Simulation summary

TaSTe (F-43m)
functional: GGA-PBEsol
electronic density of states near the Fermi level (within about 0.4 eV): 0.684 states/eV per atom

trigonal ZrMo2Si3C6 (#156)
functional: GGA-PBEsol
electronic density of states near the Fermi level (within about 0.4 eV): 0.320 states/eV per atom

monoclinic Mo3PtS7Te (#6), uniaxial strain ∥ [100]: -1.2%
functional: rev-vdW-DF2
remark: doubtful: the average over energy may be far from the value at the Fermi level itself, and can even change the other way
electronic density of states near the Fermi level (within about 0.4 eV): 0.164 states/eV per atom

monoclinic technetium palladium oxide TcPdO4 (#14)
functional: GGA-PBEsol
electronic density of states near the Fermi level (within about 0.4 eV): 0.543 states/eV per atom

trigonal GeW4Se10 (#164), same cell size and shape as HfW4Se10
functional: r²SCAN+rVV10
electronic density of states near the Fermi level (within about 0.4 eV): 0.411 states/eV per atom

orthorhombic intermetallic Fe5Pt6Pd (#65), opposite spins on successive (100) layers
functional: GGA-PBEsol
electronic density of states near the Fermi level (within about 0.4 eV): 1.346 states/eV per atom
max. atomic spin moment ms: 2.935 Bohr magnetons
relative energy vs. the run started from ferromagnetic order: 173.0 meV per Fe atom

monoclinic vanadium molybdenum aluminum germanide VMoAlGe3 (#8)
functional: LDA
electronic density of states near the Fermi level (within about 0.4 eV): 0.537 states/eV per atom

orthorhombic intermetallic Ta8Ni3Pt (#72)
functional: GGA-PBEsol
electronic density of states near the Fermi level (within about 0.4 eV): 0.860 states/eV per atom
ΔE relative to the P422 configuration: -2.501 meV per atom

monoclinic ZrW2MoSe3S5 (#6), uniaxial strain ∥ [100]: +1%
functional: r²SCAN+D3(BJ)
electronic density of states near the Fermi level (within about 0.4 eV): 0.250 states/eV per atom
energy difference ΔE with respect to the unstrained lattice: 1.034 meV per atom
uniaxial stress σ (positive in tension): 1.764 GPa

TiAl2 (I41/amd), +0.75% biaxial strain in the (001) plane
functional: LDA
electronic density of states near the Fermi level (within about 0.4 eV): 0.467 states/eV per atom

tetragonal manganese palladium bismuth antimonide Mn2Pd12BiSb (#139), ferromagnetic order
functional: GGA-PBEsol
electronic density of states near the Fermi level (within about 0.4 eV): 0.668 states/eV per atom
spin polarisation near the Fermi level: 11.14 %
max. atomic spin moment ms: 3.884 Bohr magnetons

orthorhombic magnesium vanadium gallium oxide MgVGaO4 (#74)
functional: BEEF-vdW
electronic density of states near the Fermi level (within about 0.4 eV): 0.346 states/eV per atom
spin polarisation near the Fermi level: 98.48 %
max. atomic spin moment ms: 1.811 Bohr magnetons

CoPdFe6Pt2Ni6 (Cm)
functional: HSE
electronic density of states near the Fermi level (within about 0.4 eV): 0.335 states/eV per atom
spin polarisation near the Fermi level: -41.19 %
max. atomic spin moment ms: 3.346 Bohr magnetons

trigonal GePb11 (#157)
functional: LDA
electronic density of states near the Fermi level (within about 0.4 eV): 0.419 states/eV per atom

monoclinic RbReO3Cl (#11)
functional: r²SCAN
electronic density of states near the Fermi level (within about 0.4 eV): 0.158 states/eV per atom
spin polarisation near the Fermi level: -63.69 %

trigonal NbMo3S2Se6 (#156)
functional: r²SCAN+D3(BJ)
electronic density of states near the Fermi level (within about 0.4 eV): 0.207 states/eV per atom

tetragonal intermetallic MnRu4Sn3 (#139)
functional: HSE
electronic density of states near the Fermi level (within about 0.4 eV): 0.274 states/eV per atom
max. atomic spin moment ms: 4.298 Bohr magnetons

PtRhNiAl3 (P4mm)
functional: optB88-vdW
electronic density of states near the Fermi level (within about 0.4 eV): 0.393 states/eV per atom

AmAs (R-3m)
functional: GGA-PBEsol
remark: not the ground state; doubtful
electronic density of states near the Fermi level (within about 0.4 eV): 2.107 states/eV per atom

HfSnS2Te2 (Imma), +2.4% biaxial strain in the (001) plane
functional: rev-vdW-DF2
electronic density of states near the Fermi level (within about 0.4 eV): 0.373 states/eV per atom
energy difference ΔE with respect to the unstrained lattice: 4.707 meV per atom
mean in-plane stress σ∥ (positive = tensile): 1.047 GPa

Mg2Hg2Zn3CuS8 (Pm)
functional: PBEsol+D3(BJ)
electronic density of states near the Fermi level (within about 0.4 eV): 0.299 states/eV per atom

tetragonal intermetallic PuIn3 (#123), under biaxial strain of +2.4% in the (001) plane
functional: LDA
remark: not the ground state
electronic density of states near the Fermi level (within about 0.4 eV): 2.079 states/eV per atom
max. atomic spin moment ms: 5.207 Bohr magnetons

monoclinic aluminum bismuth oxide Al2BiO5 (#15), same cell size and shape as In2BiO5
functional: r²SCAN
electronic density of states near the Fermi level (within about 0.4 eV): 0.330 states/eV per atom

Hf2Zr2NbS10 (P3m1), at 0.5 GPa
functional: rev-vdW-DF2
electronic density of states near the Fermi level (within about 0.4 eV): 0.214 states/eV per atom

orthorhombic Ti6Co4Si3Ge3 (#38), same cell size and shape as Hf6Co4Si3Ge3
functional: r²SCAN
electronic density of states near the Fermi level (within about 0.4 eV): 0.844 states/eV per atom

Hf3Mo4N7 (C2/m)
functional: vdW-DF2
electronic density of states near the Fermi level (within about 0.4 eV): 0.448 states/eV per atom

tetragonal dysprosium molybdenum oxide DyMoO4 (#141)
functional: GGA-PBEsol
electronic density of states near the Fermi level (within about 0.4 eV): 1.196 states/eV per atom
spin polarisation near the Fermi level: -83.60 %
max. atomic spin moment ms: 4.567 Bohr magnetons

trigonal Si3C2Sn (#156), pressurized to 12 GPa
functional: rVV10
electronic density of states near the Fermi level (within about 0.4 eV): 0.146 states/eV per atom

monoclinic Mn6S4SeTe (#8)
functional: GGA-PBEsol
remark: not the ground state
electronic density of states near the Fermi level (within about 0.4 eV): 0.625 states/eV per atom
spin polarisation near the Fermi level: -21.44 %
max. atomic spin moment ms: 4.189 Bohr magnetons

monoclinic intermetallic HfTa2W8 (#12), +1.5% [001] uniaxial strain, lateral dimensions fixed
functional: GGA-PBEsol
electronic density of states near the Fermi level (within about 0.4 eV): 0.518 states/eV per atom
energy difference ΔE with respect to the unstrained lattice: 4.497 meV per atom
uniaxial stress σ (positive in tension): 5.875 GPa

trigonal intermetallic Ta2W9Mo (#164), +1.6% biaxial (11-20) strain at constant perpendicular cell length
functional: GGA-PBEsol
electronic density of states near the Fermi level (within about 0.4 eV): 0.405 states/eV per atom
energy difference ΔE with respect to the unstrained lattice: 16.40 meV per atom
mean in-plane stress σ∥ (positive = tensile): 10.20 GPa

orthorhombic Pt2CoPdNi4Si4 (#38), under biaxial strain of +0.5% in the (001) plane
functional: GGA-PBEsol
electronic density of states near the Fermi level (within about 0.4 eV): 0.366 states/eV per atom
energy difference ΔE with respect to the unstrained lattice: 0.632 meV per atom
mean in-plane stress σ∥ (positive = tensile): 1.619 GPa